Calculated properties

| formula | symmetry | case | functional | remark | result |
|---|---|---|---|---|---|
| surface step CHCHCCHCHCHCC* + O* → CHCHCCCHCHCC* + OH* on the (100) face of rhodium | - | - | harmonic transition-state theory on optB88-vdW//rev-vdW-DF2 | the same calculation in rev-vdW-DF2 missed its lab check on barriers | log10 of the site-normalized forward rate constant in s⁻¹ at unit coverages, 200 °C -0.7; log10 of the site-normalized forward rate constant in s⁻¹ at unit coverages, 300 °C 1.7; log10 of the site-normalized forward rate constant in s⁻¹ at unit coverages, 400 °C 3.4; log10 of the reverse rate constant in s⁻¹ at 300 °C, per site at unit coverages 2.6 |
| amorphous GeO2 | - | reaction Ge-O + HCl → Ge-Cl + H-O of one molecule with one Ge-O bond, at one 1.75 Å bond picked as typical, with the attacked Ge bonded to 4 O, and the leaving O to 2 Ge at an angle of 126° to the bond | PBE0-D3(BJ) on r²SCAN+rVV10 geometries | barely checked against measurements; a learned potential made the glass; probably about 0.2 eV too low, to judge by coupled cluster on molecules; the highest of 2 saddles | transition-state energy relative to the gas-phase molecule and pristine glass 0.77 eV; E_act with respect to the molecule's most favorable state next to the bond 1.10 eV |
| monoclinic HfO₂ | P2₁/c | C-S pair (C_{O}–S_{O}), charge +1, spin 1/2, on the O site with 3 Hf at a mean 2.08 Å and the O site with 3 Hf at a mean 2.08 Å, about C1 symmetry, nucleus: Hf with 6 O at 2.03 to 2.27 Å, 1 C at 2.25 Å and 1 S at 3.22 Å, 2.25 Å from the atom with the most spin | DD-PBE0 on HSE06 geometries | - | N↑ − N↓ in the atom's Voronoi cell 0.013 electrons |
| amorphous In-Zn oxide (In:Zn = 2:1) | - | In atom (bonded to 6 O; 3.48 Å from the defect) at an O vacancy holding one H (charge +1; as H on metal; the missing O was bonded to 1 In and 2 Zn; nearest metals Zn at 1.9 Å, In at 1.9 Å, Zn at 2.4 Å, In at 3.4 Å and In at 3.5 Å) | HSE06 on r²SCAN geometries | such values missed their lab check, which had only other elements; a learned potential made the glass | ¹¹⁵In nuclear quadrupole coupling constant (C_Q) -144 MHz |
| hydroxylated α-Al2O3(0001), with 15.3 bridging OH per nm² | - | reaction O-H* + O-Mg(OH)* → (O)2Mg* + H2O (condensation; following O-H* + MgCp2 → O-Mg(C5H5)* + CpH and then O-Mg(C5H5)* + H2O → O-Mg(OH)* + CpH; the grafted Mg is bonded to one O and two OH of the surface), 1.37 nm² cell | rev-vdW-DF2//r²SCAN+rVV10 | not checked against measurements | reaction energy to the separated products 1.31 eV; reaction energy excluding product desorption 0.27 eV; desorption energy E_des of the gaseous product 1.04 eV |
| amorphous LaAlO3 | - | reaction Al-O + H2O → Al-OH + H-O of one molecule with one Al-O bond, at one 1.75 Å bond picked as typical, with the attacked Al bonded to 4 O, and the leaving O to 2 Al and 2 La at angles of 85°, 121° and 126° to the bond, in the product | r²SCAN+rVV10 | a learned potential made the glass; other bonds change too | Bader charge on the attacked Al atom 2.48 e; q_Bader(leaving O) -1.38 e; Bader charge of the oxygen from the molecule -1.52 e; Bader charge of the transferred hydrogen 0.56 e |
| alpha-AlF₃(112̄0) | - | reaction Al* + 3 F* + 3 SiBr4(g) → Al vacancy + AlBr3(g) + 3 SiFBr3(g) at a top Al atom (originally bonded to 5 F), 1.39 nm² slab cell | HSE06-D3(BJ)//r²SCAN+rVV10 | r2SCAN+rVV10 missed its lab check on which materials etch | overall reaction energy per removed atom 3.08 eV |
| sinoite (Si₂N₂O) | - | substitutional Bi impurity at the Si site (Bi_{Si}), spin magnetic moments of 1 and 0 μB in charge states 0 and -1, respectively | DFT-r2SCAN | this method missed its lab check | acceptor ionization energy (-/0) 1.87 eV; E_CBM - E(-/0) 3.75 eV |
| α-In₂Se₃-type monolayer of Ga₂SeTe₂ (Se-Ga-Te-Ga-Te from the bottom) | - | E(reversed) − E(polar, fourfold metal below), reversed form on its own relaxed lattice | DFT-r2SCAN | not checked against measurements; rough, as the gap is nearly or fully closed; the gap closes away from the polar form, so it's sensitive to the k-mesh; the polar form is unstable | total-energy difference E − E(polar) 25.18 meV per 5-atom cell |
| cubic La₂O₃ | Ia3̄ | substitutional B impurity at the O site (B_{O}) | DFT-r2SCAN | may be far off, from a poor partition | Bader charge on B for defect charge state q = -2 -1.71 e; Bader charge on B for defect charge state q = -3 -1.94 e |
| O vacancy near the interface of Hf₀.₅Zr₀.₅O₂ on SiO₂ on Si(001) | - | in the a-Hf₀.₅Zr₀.₅O₂ film, 1.7 Å past its first interface with SiO₂ (interface 2 of the stack), site's bonded neighbours: 3 Hf | DFT-HSE06 | one site in one model; a metastable level; this method missed its lab check | Et − Ev (+1/0), Si 0.64 eV; (+1/0) charge transition level below the CBM of Si 0.48 eV; +1/0 CTL referenced to the VBM of amorphous SiO₂ 4.12 eV; depth of the (+1/0) defect level below the conduction band edge of amorphous SiO₂ 3.36 eV; +1/0 CTL referenced to the VBM of amorphous Hf₀.₅Zr₀.₅O₂ 3.77 eV; depth of the (+1/0) defect level below the conduction band edge of amorphous Hf₀.₅Zr₀.₅O₂ 1.54 eV |
| InGaZnO₄ (amorphous, low density, 5.24 g/cm³) | - | O atom (neighbours Ga at 1.83 Å (which has 5 O), Zn at 1.92 Å (4 O), In at 2.08 Å (3 O); 4.94 Å from the defect) at an O vacancy holding one H (charge 0; as H on metal; the missing O was bonded to 2 Ga and 1 Zn; nearest metals Zn at 1.8 Å, Ga at 2.0 Å, Ga at 2.8 Å, Ga at 3.7 Å and Ga at 4.0 Å) | DFT-r2SCAN | not checked against measurements; a learned potential made the glass; this form is never the stable one in HSE06 | isotropic hyperfine interaction constant of the ¹⁷O nucleus -71.0 MHz; principal value of A(¹⁷O) with the smallest magnitude -58.0 MHz; intermediate-magnitude principal value of the ¹⁷O hyperfine tensor -59.0 MHz; largest-magnitude principal component of the oxygen-17 hyperfine interaction -96.0 MHz |
| a-In-Zn-O (cation ratio In:Zn = 1:2) | - | O atom (bonded to 3 In and 1 Zn; to 3 In without the defect; 2.61 Å from the defect) at interstitial H (charge -1; as a hydroxyl; nearest metals Zn at 2.4 Å, Zn at 2.5 Å, In at 2.9 Å, Zn at 3.0 Å and In at 3.1 Å) | HSE06 on r²SCAN geometries | such values missed their lab check; a learned potential made the glass; it may ionize in a larger cell; metals trap two of the electrons, and in HSE06 such forms are almost never as stable as charge +1; includes a lasting rearrangement of the glass; the sign means little, as η is near 1 | ¹⁷O quadrupole coupling constant (C_Q) -4.06 MHz |
| hydroxylated bixbyite Y2O3(111), with 3.1 bridging OH per nm² | - | O atom (in CH3O3S; bonded to S, and to Y of the surface; one of 3 alike) of the adsorbed product of the step OH* + MeSO3H → O3SMe* + H2O, coverage 0.52 per nm² | HSE06 ΔSCF on r²SCAN+rVV10 geometries | its lab check passed, but had no case like this; the product may have lower forms | O 1s binding energy (referenced to the vacuum level of the adsorbate-free surface, calibrated to one measured line) 536.75 eV; O 1s binding energy shift relative to the substrate peak 3.95 eV |
| OH-terminated amorphous SiO₂ (4.1 OH nm⁻²) | - | band of the bend of OH bonded to Si (mixed with the Si-O stretch of OH bonded to Si; the higher in wavenumber of 2 such; one mode per cell) at the reacting site before the step O-H* + O-HfBr3* → (O)2HfBr2* + HBr (earlier: HfBr4 binds at O-H and loses Br as HBr), 1.5 nm² per periodic cell | rev-vdW-DF2 | such values missed their lab check in r2SCAN+rVV10; one small patch, and a learned potential made the glass | harmonic frequency 927 1/cm |
| β-Si₃N₄(0001) terminated with 6.0 NH₂ and 6.0 NH groups per nm² | - | reaction N-AlMe(OiPr)* + N2H4 → N-Al(OiPr)(NHNH2)* + CH4 (co-reactant's ligand exchange; following N-H* + AlMe2(OiPr) → N-AlMe(OiPr)* + CH4; the grafted Al is bonded to one N and two NH2 of the surface), A_cell = 1.50 nm² | r²SCAN+rVV10 | - | ZPE correction to the activation energy relative to the adsorbed state -0.15 eV; ZPE contribution to the barrier height measured from the separated reactants -0.10 eV; ZPE correction to the pre-reaction adsorption energy 0.05 eV; vibrational zero-point energy of the separated products relative to the separated reactants -0.03 eV |
| cubic GaSb (gallium antimonide) | F4̄3m | shear plane (110), shear direction [001], remaining stresses zero | DFT-r2SCAN | - | min. phonon freq. (28% shear strain, small-supercell q-points, excl. Γ acoustic modes, imaginary if < 0) 1.00 THz |
| bare Ir(111) surface | - | C atom (in C2H5; bonded to 3 H and C; one of 2 alike) of reacted GaEt3 (split into C2H5Ga (on Ir) and 2 × C2H5 (on Ir)), surface coverage 0.98 nm⁻² | r²SCAN ΔSCF on r²SCAN+rVV10 geometries | its lab check passed, but had no case like this; other products may be lower | C 1s core-level binding energy relative to EF (calibrated against one experimental peak) 283.66 eV |
| second intermediate in the aqueous cleavage of the Si-Si bond of SiF2-Si on an edge of a ten-atom cage cut from silicon and capped with H, as on a (100) face (a cluster model of silicon) by NH2O⁻ | - | 3 further explicit waters, etchant at 1 mol/L, associative path; at this point: adduct | ωB97M-V/SMD//B3LYP-D4 | - | Si-Si Wiberg bond order (bond to the leaving group) 0.77; intrinsic atomic orbital (IAO) charge on the Si center 1.31 e; IAO charge q(Si) of the leaving atom -0.11 e |
| amorphous Ga-Zn oxide (Ga:Zn = 1:1) | - | O atom (bonded to 2 Ga and 1 Zn; 3.56 Å from the defect) at an O vacancy (charge +2; the missing O was bonded to 4 Zn; nearest metals Zn at 2.3 Å, Zn at 2.5 Å, Zn at 2.7 Å, Zn at 2.7 Å and Ga at 3.3 Å) | LAK on r²SCAN geometries | such values missed their lab check; a learned potential made the glass | ¹⁷O quadrupole coupling constant (C_Q) 5.25 MHz |
| CH₃CH₂O(ads) on Ru(0001) at a preadsorbed TMM coverage of 2.9 nm⁻² | - | 1.02 nm² cell, tmm: trimethylenemethane | r²SCAN+rVV10//rev-vdW-DF2 | the same calculation in rev-vdW-DF2 missed its lab check on clean surfaces | ΔEf (vs. CH₄(g), H₂O(g), H₂(g)) 1.35 eV; change in adsorption energy relative to the clean surface (positive = weaker binding) 0.63 eV |
| monoclinic (P21/c) HfO2 with Y on 6.25% of the cation sites and H on 3.12% of the anion sites | - | stress-free, one quasi-random Hf30Y2O62H2 cell | DFT-r2SCAN | not checked against measurements | pseudocubic short-axis length 5.135 Å; pseudocubic lattice parameter bpc, with apc ≤ bpc ≤ cpc 5.183 Å; largest pseudocubic lattice parameter 5.314 Å |
| gaseous ZrF4(thf) | - | name: tetrafluoro(tetrahydrofuran)zirconium | G0W0@ωB97X-D3(BJ)//ωB97X-D3(BJ) | not checked against measurements | ionization energy of occupied level 19, counted from the highest, degenerate levels grouped 33.8 eV; ionization energy of occupied level 20, counted from the highest, degenerate levels grouped 34.6 eV; ionization energy of occupied level 21, counted from the highest, degenerate levels grouped 35.6 eV; ionization energy of occupied level 22, counted from the highest, degenerate levels grouped 39.7 eV |
| *CH₃C(CH₂)CH₃ → *CH₃C(CH₂)CH₂ + *H on NiAl(100) (Al-terminated) | - | - | r²SCAN+rVV10//rev-vdW-DF2 | the same calculation in rev-vdW-DF2 missed its lab check | transition-state energy relative to the adsorbed reactant 1.10 eV; apparent activation barrier, referenced to the gas-phase reactant -0.58 eV |
| cubic In₂O₃ | - | Mo-F pair (Mo_{In}–Fᵢ), charge 0, spin 1, on the In site with 6 O at a mean 2.19 Å, about C1 symmetry, nucleus: In with 6 O at 2.11 to 2.21 Å, 3.41 Å from the atom with the most spin | DD-PBE0 on HSE06 geometries | the isotropic part lacks core polarization | indium-115 isotropic HFC constant 74.3 MHz; axial component of the ¹¹⁵In hyperfine tensor, (A∥ − a_iso)/2 0.94 MHz |
| Ga7AlAs8 | F-43m | interstitial Cl, an ordered alloy | DD-RSH-CAM | a lower state may be missing; spin-orbit coupling matters here, and is left out; this method missed its lab check | E(-/+) - E_VBM 0.96 eV; E_CBM - E(-/+) 0.75 eV |
| O interstitial near the Si(001) interface with HfO₂ | - | 0.6 Å into the Si from interface 2, the lower (001) face of Si against HfO2, bonded to 2 Si at charge +2, bonded to 2 Si at charge 0, Fermi level at the VBM of Si, against O2 molecules | DFT-HSE06 | one site in one model; not checked against measurements | E_form(q = +2) -4.65 eV; E_form(q = +1) -3.58 eV; E_form(q = 0) -3.91 eV |
| the aqueous cleavage of the Si-N bond of Si(NH2)3-NH2 (a cluster model of silicon nitride) by acid hydrolysis with H3O⁺ | - | 4 further explicit waters, etchant at 1 mol/L, associative path | LC-ωPBE-D3(BJ)/SMD//B3LYP-D4 | this method missed its lab check; a structure keeps a stray imaginary mode | ΔG of the first intermediate (adduct) vs. separated reactants at 25 °C -34.5 kJ/mol |
| rhombohedral MoS₂ | - | substitutional Sc impurity at the Mo site (Sc_{Mo}) | DFT-HSE06 | less sure for a partly filled d or f shell; a charge may not be stable; not checked against measurements | E(3-/2-) - E_VBM 1.21 eV; E_CBM - E(3-/2-) 0.09 eV |
| Si3N4 on the polar faces of Al0.25Ga0.75N | - | N atom (bonded to 2 Si at 1.73 to 1.74 Å and 1 Ga at 1.88 Å; 2.9 Å from the defect's centre; 1.1 Å into the amorphous Si3N4 from the interface at the metal face (0001) of Al0.25Ga0.75N) at an N dangling bond (backed by two Si and one Ga) (charge -1; 1.3 Å into the amorphous Si3N4 from the interface at the metal face (0001) of Al0.25Ga0.75N) in a stack | PBEsol ΔSCF on HSE06 geometries | atoms' shifts narrowly missed their lab check; one small model of the interface | N 1s binding energy shift with respect to the same atom without the defect -0.52 eV; N 1s chemical shift due to initial-state effects, relative to the same atom in the defect-free system -0.49 eV; contribution of final-state screening to the nitrogen 1s XPS shift compared with the same atom without the defect -0.03 eV |
| rhombohedral Bi₃SbTe₆ | R3̄m | substitutional Se impurity at the Te site (Se_{Te}), ordered-alloy cell, site 3a, Bi coordination number 6, mean interatomic distance to these Bi atoms 3.26 Å | r²SCAN+rVV10 with HSE06 band edges | this method missed its lab check | only thermodynamically stable charge state 0.00 e |
| SiO₂-capped Si₀.₇₅Ge₀.₂₅(110) pseudomorphically strained to silicon | - | added P atom (bonded to 3 O at 1.59 to 1.64 Å; 4.3 Å into the amorphous SiO2 from the interface) at a Si dangling bond (backed by three O) with P in place of the Si (charge 0; 4.3 Å into the amorphous SiO2 from the interface) in a stack | PBEsol ΔSCF on HSE06 geometries | atoms' shifts narrowly missed their lab check; one small model of the interface | P 2p3/2 core-level energy below the Si₀.₇₅Ge₀.₂₅ valence band maximum, with one-point calibration to experiment 133.04 eV |